DFT results

Te-doped AlN (P63mc, 6.25% of N sites substituted, 3.0×10²¹ cm⁻³) (periodically doped with neutral impurities, r2SCAN cell parameters from before doping, excluding SOC) was studied in r²SCAN (remark: not checked against measurements; the structure may be peculiar to so small a cell), where its mean energy of the minority-spin Te p level in the valence band (above the valence band edge) equals -0.080 eV, its bottom of the minority-spin Te p level in the valence band (above the valence band edge) equals -0.61 eV, its top of the minority-spin Te p level in the valence band (above the valence band edge) equals 0.25 eV, its filling of the minority-spin Te p level in the valence band equals 100 % and its share on Te of the minority-spin Te p level in the valence band equals 41 %.